Computed values

Compound & Case & Theory & Remark & Energy barrier to diffusion E_diff [eV] \\
\hline
an extra S atom in amorphous TaN & mean over cells, without zero-point energy & RPBE on rescaled r²SCAN geometries & not checked against measurements; the glass itself settled at a site, which makes this unsure; the glass itself settled at a saddle, which makes this unsure; a most stable site has a host atom moved to another place, and a lower one may have been missed; one hop may have a higher saddle; leaves out a cell with no converged saddle; for H in metallic glasses such barriers are mostly above the measured ones; a learned potential made the glass & 4.58 \\